Within PBEsol, ZrCo2Sb2 [P-3m1] is found to have a calculated band-gap energy of 0.00 eV. Within TASK, K2AuAgTe2 [C2/m] is found to have a me* of 0.57 m₀. Within PET-OMat-S (machine-learned potential), WTiSiC3 [P3m1] is found to have a Voigt–Reuss–Hill shear modulus of 58.22 GPa, an E_VRH of 158.6 GPa, a C11 of 295.1 GPa, a C12 of 130.3 GPa, a C13 of 123.8 GPa and a C33 of 382.4 GPa. CaN6 [Fddd] (-3.6% biaxial strain in the (100) plane) was studied in r2SCAN, where its me* equals 0.83 m₀. Within v2-sregTM, Ba2CoZnO2S2 [P3m1] (+3.6% biaxial strain in the (0001) plane) is found to have a largest local spin magnetic moment μ_spin of 2.468 μB. UNi4Al [F-43m] (+3% biaxial strain in (001), no Poisson relaxation) was studied in r2SCAN (remark: without LO-TO splitting), where its highest Γ-point phonon frequency equals 333 cm-1. Within PET-MAD-S 1.6 (machine-learned potential), Zr4GeCdC2 [P-6m2] is found to have a volume per atom of 17.5 Å3/atom. La4SiGeBr4 [P2/m] (+2.4% shear strain between [100] and [010]) was studied in LDA (remark: doubtful: the gap is so narrow that the bands may be crossed or inverted), where its calculated band-gap energy equals 0.14 eV.